Computed values

We ran HSEsol on a neutral Ge-on-Ti antisite (site 3 of 3) in Ti3GeO8 in P2 (24-atom cell) and found that its computed widest gap in the density of states around E_F is 3.751 eV and its computed highest occupied to lowest unoccupied eigenvalue gap is 3.751 eV. We ran DFT (PBEsol) on a Mn-on-Cu substitution (Mn(Cu)) in CuSrF4 in No. 140 (1 in 4) (remark: doubtful: the moment doesn't fit the electron count, so bands are partly filled on this k-mesh) and found that its computed widest gap in the density of states around E_F is 1.495 eV and its computed highest occupied to lowest unoccupied eigenvalue gap is 0.000 eV. We ran HSE06 hybrid DFT on the neutral Cl vacancy (V(Cl)) in KHClI in No. 6 (32-atom cell) and found that its computed widest gap in the density of states around E_F is 3.123 eV, its computed highest occupied to lowest unoccupied eigenvalue gap is 3.123 eV, its net spin magnetisation per cell is 1 μ_B and its largest local spin magnetic moment μ_spin is 0.677 μ_B. We ran DFT-LDA on Mg2CdZn5O8 in P3m1 and found that its computed widest gap in the density of states around E_F is 0.322 eV and its computed highest occupied to lowest unoccupied eigenvalue gap is 0.322 eV. In experiments on undoped NbTl3S4 (I-43m), the optical gap is 2.5 eV (optical transmittance edge). When a Hg-on-Tl substitution (Hg(Tl)) in NbTl3S4 in No. 217 (16.7% Hg) is calculated with HSE06 hybrid DFT, the computed widest gap in the density of states around E_F is 1.215 eV and the computed highest occupied to lowest unoccupied eigenvalue gap is 0.000 eV. When Cd6SSeTe4 in No. 156 is calculated with DD-RSH-CAM, the computed widest gap in the density of states around E_F is 1.358 eV and the computed highest occupied to lowest unoccupied eigenvalue gap is 1.358 eV. Experiment gives undoped ZnS (phase not stated) a band gap of 3.8 eV (298 K). When V substituting for Zn (site 3 of 8) in ZnS in P3m1 (1 in 24) is calculated with DFT (PBEsol) (remark: doubtful), the computed widest gap in the density of states around E_F is 1.082 eV. We ran GW (G₀W₀@HSE06) on a Cd-on-Hg substitution (Cd(Hg)) in HgAg2GeSe2Te2 in No. 5 (1 in 4) and found that its computed widest gap in the density of states around E_F is 0.497 eV and its computed highest occupied to lowest unoccupied eigenvalue gap is 0.497 eV.